Simulation summary

[MACE-MPA-0 (machine-learned potential)] Pb₂S₃TeZn₂ in #6: shear modulus (Hill average) = 9.56 GPa, Young's modulus (Hill average) = 26.45 GPa, Poisson's ratio (Hill average) = 0.384, longitudinal speed of sound in a polycrystal = 2.946 km/s, transverse speed of sound in a polycrystal = 1.280 km/s, elastic Debye temperature = 142.8 K
[N12-SX] InBrCl2 in P1: calculated band gap = 4.35 eV
[PBEsol] AgAlCu₂ in #99: bulk modulus = 135 GPa
[PBEsol] NbNi3 in Pmmn, -0.8% biaxial strain in the (010) plane: density of states within about 0.2 eV of the Fermi level = 0.656 states/eV per atom, energy relative to the unstrained cell = 2.066 meV/atom, mean in-plane stress, positive in tension = -3.510 GPa
[ωB97X] Rb2PdF3Cl in Amm2, +6.75% shear strain between [001] and [010]: calculated smallest direct gap = 9.018 eV
[PBEsol] CuNi₂Ru in #187: bulk modulus = 231 GPa
[PET-OMAD-S (machine-learned potential)] Ba₃NPt in #221: lowest optical phonon at the zone centre (negative if imaginary) = -165.1 cm⁻¹
[PBEsol] BaPdAgZn in R3m: bulk modulus = 51 GPa
[r2SCAN] K₂NiO₂Sr₂Te₂ in #139 (remark: not the ground state): energy of formation = -1.50 eV per atom
[r2SCAN] Hf2SnN in P63/mmc, on the lattice of Hf2GeN: lowest optical phonon at the zone centre (negative if imaginary) = 72.10 cm⁻¹
[PBEsol+DMFT] InSSeTi in #160, using the ZrInSeS cell parameters: largest lasting moment of a d shell in the paramagnet = 0.326 μB, largest instantaneous moment of a d shell = 1.527 μB, mass enhancement of the quasiparticles = 1.294
[LDA] zincblende MgSe in #216, biaxially strained by +1% in the (110) plane: volume = 25.5 Å³ per atom
[r2SCAN+SOC] NbPdZn2 in P4/mmm: density of states within about 0.2 eV of the Fermi level = 0.397 states/eV per atom, mean Fermi velocity = 5.419 10⁵ m/s
[PET-OMat-S (machine-learned potential)] NbSiTi in #129: energy of formation = -0.53 eV per atom
[PBEsol] CSi₆Sn in #8: density of states within about 0.4 eV of the Fermi level = 0.185 states/eV per atom, highest zone-centre vibration of the computed cell = 715.1 cm⁻¹
[PBEsol] AgAlSr₂ in #225: energy of formation = -0.13 eV per atom
[MACE-MPA-0 (machine-learned potential)] gamma-N₄Si₃ in #227, +3% biaxial (111) strain at constant perpendicular cell length: lowest optical phonon at the zone centre (negative if imaginary) = 281.2 cm⁻¹
[PBEsol] Ba2PBr in R-3m: volume = 36.2 Å³ per atom
[SCAN] Cd₂InO₆Sb in #146: hole mass (harmonic mean over directions) = 2.358 m_e
[HSE06] Au₃Cu₂Zr₃ in #189: density of states within about 0.2 eV of the Fermi level = 0.767 states/eV per atom
[r2SCAN+D3(BJ)] MgTe₄Y₂ in #166, using the MgBi₂Te₄ cell parameters (remark: without LO-TO splitting): top optical phonon = 237 cm⁻¹
[PBEsol] GaKTe₂ in #140: volume = 30.9 Å³ per atom
[SevenNet-l3i5 (machine-learned potential)] Rb2Cd2OSe2 in C2/m: energy of formation = -1.00 eV per atom
[PBEsol] O₃SiSr in #221, under uniaxial strain of +3% in the [110] direction, other dimensions fixed: calculated smallest direct gap = 3.126 eV